[HISS] CuNb5 (Cmmm): D(E) averaged from about 0.2 eV below to about 0.2 eV above E_F = 0.830 states/eV per atom